Simulation summary

Within LAK on r2SCAN geometries, an O atom (bonded to 2 In and 2 Zn at 1.91 to 2.25 Å) in melt-quenched amorphous InGaZnO$_4$ (quench rate 270 K/ps) (non-defective cell, melt-quench realization 1) (remark: such values missed their lab check; a learned potential made the glass) is found to have an oxygen-17 quadrupolar coupling C_Q of 1.50 MHz. An O atom (bonded to 1 In, 2 Ga and 1 Zn; to 1 In, 1 Ga and 2 Zn without the defect; 3.84 Å from the defect) at interstitial H (charge -1; as H on metal; nearest metals Ga at 1.6 Å, Ga at 2.4 Å, Zn at 2.4 Å, Ga at 2.8 Å and Zn at 2.9 Å) in amorphous In-Ga-Zn-O (In:Ga:Zn = 1:3:2) was studied in LAK on r2SCAN geometries (remark: such values missed their lab check; a learned potential made the glass; usually not the lowest form at this charge; includes a lasting rearrangement of the glass), where its oxygen-17 quadrupolar coupling C_Q equals -1.56 MHz. An O atom (bonded to 3 Ga; 3.30 Å from the defect) at an O vacancy (charge 0; the missing O was bonded to 1 In and 2 Ga; nearest metals Ga at 1.3 Å, Ga at 1.7 Å, In at 2.5 Å, Ga at 3.1 Å and Ga at 3.4 Å) in amorphous In-Ga-Zn-O (In:Ga:Zn = 1:4:1) was studied in HSE06 on r2SCAN geometries (remark: such values missed their lab check; a learned potential made the glass), where its oxygen-17 quadrupolar coupling C_Q equals 4.35 MHz. An O atom (bonded to 1 In and 3 Ga; 2.76 Å from the defect) at an O vacancy holding one H (charge +1; as H on metal; the missing O was bonded to 1 In and 2 Ga; nearest metals Ga at 1.7 Å, In at 2.0 Å, Ga at 2.8 Å, Ga at 2.9 Å and Ga at 3.3 Å) in amorphous In-Ga-Zn-O (In:Ga:Zn = 2:3:1) was studied in HSE06 on r2SCAN geometries (remark: such values missed their lab check; a learned potential made the glass), where its oxygen-17 quadrupolar coupling C_Q equals 3.54 MHz. An O atom (bonded to 1 In and 2 Zn; 3.44 Å from the defect) at interstitial H (charge -1; as H on metal; nearest metals Ga at 1.8 Å, In at 1.8 Å, Zn at 2.5 Å, In at 2.8 Å and Ga at 2.8 Å) in amorphous In-Ga-Zn-O (In:Ga:Zn = 4:2:3) was studied in LAK on r2SCAN geometries (remark: such values missed their lab check; a learned potential made the glass; usually not the lowest form at this charge), where its oxygen-17 quadrupolar coupling C_Q equals 4.18 MHz. Within LAK on r2SCAN geometries, an O atom (bonded to 3 Ga; 3.40 Å from the defect) at interstitial H (charge -1; as H on metal; nearest metals Ga at 1.5 Å, Ga at 2.0 Å, Ga at 3.2 Å, Zn at 3.3 Å and Ga at 3.6 Å) in Ga-Zn-O in the amorphous phase (Ga:Zn at. ratio 5:1) (remark: such values missed their lab check; a learned potential made the glass; usually not the lowest form at this charge; includes a lasting rearrangement of the glass) is found to have an oxygen-17 quadrupolar coupling C_Q of 3.65 MHz. Within r²SCAN, an O atom (bonded to 3 In and 1 Ga at 1.93 to 2.39 Å) in amorphous In-Ga oxide (In:Ga = 1:1) (defect-free, quenched sample 2) (remark: such values missed their lab check; a learned potential made the glass) is found to have an oxygen-17 quadrupolar coupling C_Q of -1.37 MHz and a η (EFG) of 0.60. An O atom (bonded to 3 In at 2.04 to 2.14 Å) in amorphous In-Ga-Zn-O (In:Ga:Zn = 2:2:1) (non-defective cell, melt-quench realization 8) was studied in r²SCAN (remark: such values missed their lab check; a learned potential made the glass), where its oxygen-17 quadrupolar coupling C_Q equals 5.04 MHz and its η (EFG) equals 0.46. Within HSE06 on r2SCAN geometries, an O atom (bonded to 2 In and 2 Zn; 3.81 Å from the defect) at an O vacancy (charge +2; the missing O was bonded to 3 In; nearest metals In at 2.1 Å, In at 2.2 Å, In at 2.3 Å, In at 3.2 Å and In at 3.3 Å) in amorphous In-Ga-Zn-O (In:Ga:Zn = 3:1:1) (remark: such values missed their lab check; a learned potential made the glass) is found to have an oxygen-17 quadrupolar coupling C_Q of 2.44 MHz. An O atom (bonded to 4 In; 3.71 Å from the defect) at an O vacancy holding one H (charge -1; as H on metal; the missing O was bonded to 1 In, 1 Ga and 1 Zn; nearest metals In at 1.7 Å, In at 2.0 Å, In at 2.3 Å, Zn at 2.3 Å and Zn at 3.7 Å) in amorphous In-Ga-Zn-O (In:Ga:Zn = 5:1:6) was studied in r²SCAN (remark: such values missed their lab check; a learned potential made the glass; the structure isn't a minimum in HSE06; metals trap two of the electrons, and in HSE06 such forms are almost never as stable as charge +1), where its oxygen-17 quadrupolar coupling C_Q equals -2.47 MHz and its η (EFG) equals 0.30. An O atom (bonded to 3 In and 1 Ga at 1.90 to 2.35 Å) in In-Ga-O in the amorphous phase (In:Ga at. ratio 3:1) (non-defective cell, melt-quench realization 3) was studied in r²SCAN (remark: such values missed their lab check; a learned potential made the glass), where its oxygen-17 quadrupolar coupling C_Q equals -3.11 MHz and its η (EFG) equals 0.48. Within r²SCAN, an O atom (bonded to 2 Ga and 1 Zn; 2.86 Å from the defect) at an O vacancy holding one H (charge -1; as H on metal; the missing O was bonded to 1 In, 1 Ga and 2 Zn; nearest metals Ga at 1.5 Å, In at 1.9 Å, Zn at 2.2 Å, In at 3.0 Å and In at 3.6 Å) in amorphous In-Ga-Zn oxide (In:Ga:Zn = 2:1:2) (remark: such values missed their lab check; a learned potential made the glass; metals trap two of the electrons, and in HSE06 such forms are almost never as stable as charge +1) is found to have an oxygen-17 quadrupolar coupling C_Q of 5.35 MHz and a η (EFG) of 0.36. Within LAK on r2SCAN geometries, an O atom (of a hydroxyl; neighbours In at 2.31 Å (which has 6 O), In at 2.32 Å (6 O), In at 2.49 Å (6 O); H at 0.970 Å; 0.97 Å from the defect) at interstitial H (charge -1; as a hydroxyl; nearest metals In at 2.6 Å, In at 2.7 Å, In at 2.7 Å, In at 2.8 Å and In at 2.9 Å) in In$_2$O$_3$ in the amorphous state (remark: such values missed their lab check; a learned potential made the glass; it may ionize in a larger cell; metals trap two of the electrons, and in HSE06 such forms are almost never as stable as charge +1) is found to have an oxygen-17 quadrupolar coupling C_Q of -6.53 MHz and a η (EFG) of 0.03. An O atom (bonded to 2 In and 2 Zn; 3.20 Å from the defect) at interstitial H (charge -1; as a hydroxyl; nearest metals Zn at 2.4 Å, Ga at 2.4 Å, Zn at 2.6 Å, Ga at 2.9 Å and Zn at 3.2 Å) in amorphous In-Ga-Zn-O (In:Ga:Zn = 1:3:6) was studied in LAK on r2SCAN geometries (remark: such values missed their lab check; a learned potential made the glass; it may ionize in a larger cell; metals trap two of the electrons, and in HSE06 such forms are almost never as stable as charge +1), where its oxygen-17 quadrupolar coupling C_Q equals 2.38 MHz. Within r²SCAN, an O atom (neighbours Zn at 1.97 Å (which has 4 O), Zn at 1.98 Å (4 O), Zn at 2.00 Å (3 O), In at 2.14 Å (5 O); 3.66 Å from the defect) at an O vacancy (charge 0; the missing O was bonded to 1 In and 3 Zn; nearest metals Zn at 1.6 Å, Zn at 1.7 Å, In at 2.2 Å, Zn at 2.6 Å and Zn at 3.1 Å) in In-Zn-O in the amorphous phase (In:Zn at. ratio 1:5) (remark: such values missed their lab check; a learned potential made the glass) is found to have an oxygen-17 quadrupolar coupling C_Q of -3.13 MHz and a η (EFG) of 0.52. Within LAK on r2SCAN geometries, an O atom (bonded to 3 In and 1 Ga at 1.90 to 2.43 Å) in In-Ga-O in the amorphous phase (In:Ga at. ratio 2:1) (non-defective cell, melt-quench realization 1) (remark: such values missed their lab check; a learned potential made the glass) is found to have an oxygen-17 quadrupolar coupling C_Q of -2.97 MHz. Within r2SCAN with semicore states, an O atom (bonded to 1 Ga and 2 Zn at 1.85 to 1.90 Å) in amorphous In-Ga-Zn oxide (In:Ga:Zn = 1:1:4) (defect-free, quenched sample 3) (remark: such values missed their lab check; a learned potential made the glass) is found to have an oxygen-17 quadrupolar coupling C_Q of 3.90 MHz. Within HSE06 on r2SCAN geometries, an O atom (bonded to 3 Ga; 3.56 Å from the defect) at an O vacancy holding two H (charge +2; as one H on metal and a hydroxyl; the missing O was bonded to 3 Ga; nearest metals Ga at 1.8 Å, Ga at 1.9 Å, Ga at 2.2 Å, Ga at 2.8 Å and Ga at 2.9 Å) in amorphous Ga2O3 (remark: such values missed their lab check; a learned potential made the glass) is found to have an oxygen-17 quadrupolar coupling C_Q of 6.21 MHz. Within r2SCAN with semicore states, an O atom (bonded to 4 In at 2.06 to 2.54 Å) in amorphous In-Ga-Zn-O (In:Ga:Zn = 3:2:1) (non-defective cell, melt-quench realization 2) (remark: such values missed their lab check; a learned potential made the glass) is found to have an oxygen-17 quadrupolar coupling C_Q of 2.50 MHz. Within HSE06 on r2SCAN geometries, an O atom (bonded to 1 In and 2 Ga; to 1 In and 3 Ga without the defect; 2.55 Å from the defect) at interstitial H (charge -1; as H on metal; nearest metals Zn at 1.6 Å, Ga at 1.8 Å, In at 3.1 Å, Ga at 3.2 Å and Ga at 3.2 Å) in amorphous In-Ga-Zn oxide (In:Ga:Zn = 1:2:1) (remark: such values missed their lab check; a learned potential made the glass; usually not the lowest form at this charge) is found to have an oxygen-17 quadrupolar coupling C_Q of 4.51 MHz. Within r²SCAN, an O atom (bonded to 1 In, 1 Ga and 2 Zn at 1.89 to 2.14 Å) in amorphous In-Ga-Zn-O (In:Ga:Zn = 2:1:1) (non-defective cell, melt-quench realization 6) (remark: such values missed their lab check; a learned potential made the glass) is found to have an oxygen-17 quadrupolar coupling C_Q of 4.40 MHz and a η (EFG) of 0.49.